First-principles data

vdW-DF2 gives trisilylamine adsorbed on bare Pt(111) (coverage 0.94 per nm², reacted: split into Si3NH3 (on Pt) and 6 × H (on Pt), 6 Si-H bonds opened) a minimum Si-Pt distance between adsorbate Si and surface Pt of 2.35 Å. rev-vdW-DF2 gives SiHCl2 adsorbed on Si-terminated PtSi(011) (axes b < a < c) precovered with 5.1 F per nm² (A = 1.58 nm²) a nearest surface Pt distance from adsorbate Si of 2.44 Å, a longest Cl-Si bond length in the adsorbate of 2.08 Å and a Si–H bond distance in the adsorbate of 1.48 Å.